DFT results

## amorphous InGaZnO4 of low density (4.75 g/cm³), Ga atom (bonded to 4 O; 3.81 Å from the defect) at interstitial H (charge -1; as H on metal; nearest metals Zn at 1.7 Å, In at 2.1 Å, Zn at 2.9 Å, In at 2.9 Å and Ga at 3.3 Å)
LAK on r2SCAN geometries results
remark: such values missed their lab check; a learned potential made the glass; usually not the lowest form at this charge
C_Q (e²qQ/h) of ⁷¹Ga: -20.6 MHz